DFT results

When IrPt2PdSi4 [Pm, No. 6] ((010) in-plane biaxial strain of +1%) is calculated with PET-OMAD-S (machine-learned potential), the mean atomic volume is 14.7 Å^3/atom.

We ran GLLB-SC on CTl4Cl6O [R3m] (remark: doubtful) and found that its hole conductivity effective mass (directional harmonic mean) is 1.313 m0.

We ran PBEsol on KIrS2 [R-3m] and found that its static k value is 11.1.

When MgNa2SnS4 [P-42m, No. 111] is calculated with PET-OMAD-S (machine-learned potential), the bulk modulus B is 36 GPa.

We ran SevenNet-l3i5 (machine-learned potential) on BaSrNb4O12 [P2/m, No. 10] and found that its mean atomic volume is 14.2 Å^3/atom.

When Ca2Pt2GaSn3 [Cm, No. 8] (at a pressure of 0.5 GPa) is calculated with PET-OMAD-S (machine-learned potential), the mean atomic volume is 21.2 Å^3/atom.

We ran LDA on 2H-TaS2 and found that its near-Fermi-level density of states (DOS, window half-width ≈ 0.2 eV) is 0.772 states/eV per atom.

We ran DD-r²SCANH on antifluorite Mg2C and found that its calculated bandgap is 1.65 eV.

We ran r2SCAN on Ba2MnSe4 [Fmmm] (-3% uniaxial strain along [100]) (remark: not the ground state) and found that its mean atomic volume is 28.1 Å^3/atom.

We ran PET-OMat-S (machine-learned potential) on Mg3ZnSe2Te2 [R3m] and found that its formation energy is -0.94 eV atom⁻¹.

We ran HSE06 on MnBPb [P21/m, No. 11] and found that its magnetic moment per atom is 1.39 μ_B/atom.

We ran r2SCAN on Pd5Cu3 [P4/mmm, No. 123] and found that its unit cell dimension a is 2.742 Å, its c is 14.56 Å, its ρ_calc is 10.96 g/cm³, its mean nearest-neighbour distance is 2.615 Å, its minimum first-shell distance around Pd is 2.614 Å and its longest Pd–neighbour distance in the first coordination sphere is 2.796 Å.

We ran PBEsol on Ta3V2Al6 [Cmmm] and found that its formation energy is -0.13 eV atom⁻¹.

When Se2S [P1, No. 1] ((001) in-plane biaxial strain of -1.2%) is calculated with HSE06+D3, the me* is 0.47 m0.

When h-WO3 [P6/mmm, No. 191] ((11-20) in-plane biaxial strain of +2%) is calculated with MS-PBEl (remark: doubtful), the hole conductivity effective mass (directional harmonic mean) is 1.921 m0.

We ran MACE-MPA-0 (machine-learned potential) on Sr2AgHgBi2 [P3m1, No. 156] ((0001) in-plane biaxial strain of +1.5%) and found that its strain energy Es is 1.753 meV atom⁻¹ and its mean biaxial stress (tension positive) is 0.566 GPa.

We ran PBEsol on MnPd8 [I4/mmm, No. 139] (ferromagnetic (110) sheets with alternating magnetization) and found that its magnetic moment per atom is 0.00 μ_B/atom.

We ran HSE06 on Ba3ZnTaNbO9 [P3m1, No. 156] and found that its calculated bandgap is 4.69 eV.

When CdBe4S3Te2 [Imm2, No. 44] is calculated with PBEsol, the hole conductivity effective mass (directional harmonic mean) is 0.433 m0.

When TiRh7 [Fm-3m, No. 225] ((110) in-plane biaxial strain of -2%) is calculated with r2SCAN (remark: doubtful), the strain energy Es is 20.47 meV atom⁻¹.

When InFeB2O6 [R-3, No. 148] (up-up-down spin configuration) is calculated with TASK, the largest on-site spin moment is 4.314 μB.

When La2MnO4 [Fmmm, No. 69] is calculated with HSE06, the magnetic moment per atom is 0.68 μ_B/atom.

When TiAl5TaRe2 [Cm, No. 8] is calculated with PET-OMat-S (machine-learned potential), the mean atomic volume is 15.5 Å^3/atom.

When Hf2SiGe [Pmc21, No. 26] is calculated with PBEsol, the near-Fermi-level density of states (DOS, window half-width ≈ 0.2 eV) is 0.200 states/eV per atom.